crystal, symmetry, case, theory, remark, result, experiment
CsK2BiF6, R3, -, r²SCAN+D3(BJ), -, calculated E_g^dir 5.324 eV, -
Lu₃ScB₈, "P6/mmm, #191", biaxially strained by +2% in the (112̄0) plane, r2SCAN meta-GGA, -, calculated VBM–CBM gap 0.00 eV, -
LaCo₂Ga₅, "Immm, #71", -, r2SCAN meta-GGA, -, E_form -0.42 eV atom⁻¹, -
SrLaNi₄, "F4̄3m, #216", -, DFT (PBEsol), -, cell volume per atom 15.8 A^3/atom, -
beta-beryllium oxide, -, "biaxially strained by +2.4% in the (001) plane, cell otherwise fixed", HSE06+BSE, -, binding energy E_bind of the lowest momentum-direct exciton 0.711 eV; n_BSE(589 nm) 1.762, "unstrained BeO (hexagonal, P63mc): refractive index = 1.72 (at 589 nm); unstrained BeO (wurtzite, P63mc): exciton binding energy = 0.175 eV"
CsAgMgTe₂, "I4̄m2, #119", +3% [100] uniaxial strain, PET-OMat-S (machine-learned potential), -, strain energy per atom 3.637 meV per atom; uniaxial tensile stress (negative in compression) 1.105 GPa, -
MgLaCoAl2, P4/mmm, -, PBEsol+SOC, -, DOS within ~0.2 eV of E_F 0.327 states/eV per atom, -
Au₂In₂TeSe₃, "P1, #1", -, r2SCAN meta-GGA, -, average high-frequency dielectric constant 8.145; long-wavelength index of refraction (isotropic average) 2.854, -
Ba₂SrNa, "P4mm, #99", -, DFT (PBEsol), -, E_form 0.03 eV atom⁻¹, -
WPt₃, "Pm3̄m, #221", -, HSE03, -, DOS within ~0.2 eV of E_F 1.372 states/eV per atom; Fermi-surface average of v_F 3.067 10⁵ m/s, -
IrRhCu2, P4mm, -, PET-OMat-S (machine-learned potential), without LO-TO splitting, ω_max(Γ) 240 cm⁻¹, -
Y₂CuIn, "Fm3̄m, #225", -, WC, without LO-TO splitting, ω_max(Γ) 154 cm⁻¹, -